Simulation summary

| compound | symmetry | system | method | Debye temperature ΘD from the average sound velocity [K] |
|---|---|---|---|---|
| AuCu2Al | P4/mmm | - | r²SCAN | 301.1 |
| ordered LuTe0.5S0.5 | #160 | - | PET-OMat-S (machine-learned potential) | 256.5 |
| NiGe2 | #12 | - | PBEsol | 358.0 |
| Pt2Cu7 | Immm | - | r²SCAN | 311.4 |
| In3BAs4 | Cm | - | SevenNet-l3i5+D3(BJ) (machine-learned potential) | 197.8 |
| RuPtNi4Si6 | #25 | - | r²SCAN | 482.4 |
| Cs2CaZn2S4 | #12 | on the lattice of Cs2CaCd2S4 | r²SCAN | 203.5 |
| Al2Te3 | I41md | - | PBEsol | 160.2 |